Computed values

perovskite CaTiO₃:La,Al (1 La_Ca + 1 Al_Ti per 8 f.u.), single SQS, relaxed to zero stress / DFT (LDA) (remark: not checked against measurements) / formation energy relative to 0.875 perovskite CaTiO₃ + 0.125 perovskite LaAlO₃: 31.9 meV per formula unit